DFT results

[DFT-PBEsol] NdIr2 in Fd-3m: mass per unit volume = 16.02 g/cc, signed distance to the hull of all other phases (positive above) = -145 meV atom⁻¹, density of states at the Fermi energy = 0.47 per eV per atom
[r2SCAN+rVV10] L10 PdZn: mass per unit volume = 10.38 g/cc, cohesive energy Ec = 3.66 eV per atom, density of states at the Fermi energy = 0.204 per eV per atom
[r2SCAN+rVV10] ordered Hg0.25Cd0.75Te in P-43m, no. 215: mass per unit volume = 6.28 g/cc, signed distance to the hull of all other phases (positive above) = 4 meV atom⁻¹, cohesive energy Ec = 2.27 eV per atom
[DFT-r2SCAN] L12 AuPd3: mass per unit volume = 13.76 g/cc, signed distance to the hull of all other phases (positive above) = 0 meV atom⁻¹, cohesive energy Ec = 3.99 eV per atom, density of states at the Fermi energy = 1.03 per eV per atom
[DFT-r2SCAN] Ba2La3NbO15Ti3 in P3c1, no. 158: mass per unit volume = 6.10 g/cc, signed distance to the hull of all other phases (positive above) = 7 meV atom⁻¹, cohesive energy Ec = 6.79 eV per atom
[DFT-r2SCAN] Al5Co2Ta in I4/mmm, no. 139: mass per unit volume = 6.68 g/cc, signed distance to the hull of all other phases (positive above) = 25 meV atom⁻¹, cohesive energy Ec = 4.85 eV per atom, density of states at the Fermi energy = 0.14 per eV per atom
[r2SCAN+rVV10] AgZn2InTe4 in I-4: mass per unit volume = 5.86 g/cc, signed distance to the hull of all other phases (positive above) = 7 meV atom⁻¹, cohesive energy Ec = 2.82 eV per atom
[DFT-r2SCAN] MgNb2O6 in P4_2/mnm, no. 136: mass per unit volume = 4.95 g/cc, signed distance to the hull of all other phases (positive above) = 36 meV atom⁻¹, cohesive energy Ec = 6.47 eV per atom [expt.: MgNb2O6 (columbite, Pbcn): density 5.04 g/cm³]